Simulation summary

When LaPt (Pnma) is calculated with r2SCAN meta-GGA, the ρ is 10.98 g/cm3, the ΔE vs. competing phases is -74 meV atom⁻¹, the E_coh is 6.08 eV/atom and the D(EF) is 0.54 per eV per atom.
We ran r2SCAN meta-GGA on CeNiP (P63/mmc) and found that its ρ is 7.08 g/cm3, its E_coh is 5.28 eV/atom and its D(EF) is 0.80 per eV per atom.
We ran r2SCAN meta-GGA on LiAg3 (P63/mmc) and found that its ρ is 8.26 g/cm3, its E_coh is 2.66 eV/atom and its D(EF) is 0.305 per eV per atom.
We ran r2SCAN meta-GGA on AlSiS4 (I-4) and found that its ρ is 2.27 g/cm3, its ΔE vs. competing phases is 198 meV atom⁻¹, its E_coh is 4.05 eV/atom and its D(EF) is 0.52 per eV per atom.
We ran r²SCAN+rVV10 on CeTiO4 (P4/nbm) and found that its ρ is 5.82 g/cm3, its ΔE vs. competing phases is 58 meV atom⁻¹ and its E_coh is 6.96 eV/atom.
When RuZn3 (Pm-3m) is calculated with r2SCAN meta-GGA, the ρ is 9.24 g/cm3, the ΔE vs. competing phases is -28 meV atom⁻¹, the E_coh is 2.85 eV/atom and the D(EF) is 0.33 per eV per atom.
We ran DFT (PBEsol) on rock-salt YN (Fm-3m) and found that its ρ is 5.97 g/cm3. As measured, YN (Fm-3m) has a density of 5.89 g/cm³ (X-ray density).
When KAgCrO4 (Cmcm) is calculated with r²SCAN+rVV10, the ρ is 4.19 g/cm3, the ΔE vs. competing phases is 21 meV atom⁻¹ and the E_coh is 4.42 eV/atom.
When ZrPtSi (Pnma) is calculated with r2SCAN meta-GGA, the ρ is 10.64 g/cm3, the ΔE vs. competing phases is -119 meV atom⁻¹, the E_coh is 6.57 eV/atom and the D(EF) is 0.09 per eV per atom.
We ran r²SCAN+U on In3Cr5O12 (I213) and found that its ρ is 5.95 g/cm3 and its ΔE vs. competing phases is 63 meV atom⁻¹.
When TlI5 (P-1) is calculated with r²SCAN+rVV10, the ρ is 5.27 g/cm3 and the E_coh is 1.80 eV/atom.
When CsCl-type LaTl (Pm-3m) is calculated with r2SCAN meta-GGA, the ρ is 9.06 g/cm3, the ΔE vs. competing phases is -22 meV atom⁻¹, the E_coh is 3.54 eV/atom and the D(EF) is 0.72 per eV per atom.